First-principles data

At the LAK with a full core hole on r²SCAN geometries level, an O atom (neighbours Ga at 1.79 Å (which has 4 O), Ga at 1.82 Å (4 O), In at 2.55 Å (4 O); 2.3 Å from the defect) at an O vacancy (charge 0; the missing O was bonded to 2 In and 1 Ga; nearest metals In at 1.0 Å, In at 2.2 Å, Ga at 2.9 Å, Ga at 3.4 Å and Zn at 3.7 Å) in a-InGaZnO4 (cooling rate 270 K/ps) (1 eV broadening, energy scale calibrated to ZnO's measured peak) (remark: such values missed their lab check; a learned potential made the glass; the structure isn't a minimum in HSE06) shows an O K-edge absorption onset at a cross section of 0.25 Mb of 531.67 eV, a normalized first moment of the O K-edge XAS spectrum over 528–548 eV of 538.41 eV, an O K-edge XAS peak position (1st of 3 peaks) of 534.4 eV, a hν at the 2nd of 3 O K-edge absorption maxima of 540.4 eV and a position of the 3rd of 3 oxygen K-edge X-ray absorption peaks of 543.2 eV.